crystal & symmetry & functional & direction-averaged hole mass m_h (harmonic mean) [m0] & G_H [GPa] & E_Hill [GPa] & stiffness matrix element C11 [GPa] & stiffness matrix element C12 [GPa] \\
\hline
NaLi₂LaBi₂ & #164 & r2SCAN & 0.274 & 29.93 & 70.73 & 82.20 & 15.93 \\